Calculated properties

bare Ru(0001) surface, reaction HfCpCl3 → Hf(C5H5)Cl2* + Cl* (HfCpCl3 = trichloro(cyclopentadienyl)hafnium) at a full inhibitor layer of aniline (bound by aniline → C6H6N* + ½ H2; 1.9 per nm²), less one molecule per cell,, A = 1.57 nm², P = 10 Pa by transition-state theory on r2SCAN+rVV10 (remark: not checked against measurements; an unconfirmed saddle; with estimated vibrations) → log10 of the reverse rate constant in s⁻¹ at 250 °C 9.3, log10(r$_{fwd}$ / s⁻¹) per site at 250 °C, reverse reaction neglected 4.1
bare W(110) surface, reaction HfCp(NMe2)3 → C11H22HfN3* + H* (by C-H scission; HfCp(NMe2)3 = (cyclopentadienyl)tris(dimethylamido)hafnium) at a full inhibitor layer of thiophene (bound by thiophene → C4H4S*; 2.7 per nm²), A = 1.48 nm², P = 10 Pa by transition-state theory on optB88-vdW//r2SCAN+rVV10 (remark: not checked against measurements; a product has no bond to the surface, and might desorb; with estimated vibrations) → log10 of the reverse rate constant in s⁻¹ at 250 °C 10.2
bare TiN(100), reaction C5H13O2Si* → C3H7* + C2H6O2Si* at a full inhibitor layer of trimethoxy(propyl)silane (bound by Si(nPr)(OMe)3 → SiC5H13O2* + CH3O*; 1.7 per nm²), 1.78 nm² cell by transition-state theory on optB88-vdW//r2SCAN+rVV10 (remark: r2SCAN+rVV10 missed its lab check on layers' densities and losses; an unconfirmed saddle; the products may lie far above their lowest places; the saddle may be that of another motion; with estimated vibrations) → log10 of the reverse rate constant in s⁻¹ at 250 °C 12.4